Computed values

Calculations on CH$_2$C(CH)CH$_2$ adspecies on the Al termination of NiAl(100) with rev-vdW-DF2 yield a net adsorbate charge (Bader partitioning of the electron density) of -2.17 e, an adsorption-induced work function change at a coverage of one adsorbate per 1.0 nm² of -0.23 eV and an upper end of the adsorbate's harmonic vibrational spectrum of 3063 1/cm.
With HISS, we obtain for interstitially incorporated H close to where the HfO$_2$/SiO$_2$ stack meets a strained Si$_{0.75}$Ge$_{0.25}$(001) layer pseudomorphic to Si (1.3 Å into the amorphous SiO2 from interface 1, the upper (001) face of Si0.75Ge0.25 against SiO2, bonded to 1 Si at charge +1, bonded to 1 Si at charge -1) (remark: one site in one model; shallow levels aren't counted; its rebonding leaves an atom further out short of a bond) a most stable defect charge state with the Fermi energy at the valence-band maximum of Si$_{0.75}$Ge$_{0.25}$ of 1 e and a stable charge state for the Fermi level at the Si$_{0.75}$Ge$_{0.25}$ conduction band minimum of -1 e.
With r²SCAN ΔSCF on r²SCAN+rVV10 geometries, we obtain for an O atom (bonded to C, and to Zn of the surface; accepting an H bond from O) of intact adsorbed hexafluoroacetylacetone (enol) on fluorinated wurtzite ZnO(10-10), with 11.9 F per nm² (coverage 0.75 per nm²) (remark: not checked against measurements; the surface is metastable, as it has a lower form; at best metastable, as a reacted form is lower; a bond of the surface opens) an initial-state part of the O 1s shift (relative to O bonded to C in gaseous Hhfac) of 1.58 eV.
With PBEsol on HSE06 geometries, we obtain for Ti replacing Hf adjacent to Si replacing Hf in polar orthorhombic hafnium oxide (No. 29) (charge -3, spin 3/2, about C1 symmetry, nucleus: Hf with 7 O at 2.09 to 2.19 Å, 3.91 Å from the atom with the most spin) (remark: hardly checked against measurements for such a metal; a state with opposed spins is lower; the ground state is unsure; the electron may be partly the host's own; the isotropic part lacks core polarization) an isotropic hyperfine coupling constant of ¹⁷⁷Hf of 4.83 MHz and a ¹⁷⁷Hf anisotropic hyperfine parameter b (A∥ = a + 2b) of 0.23 MHz.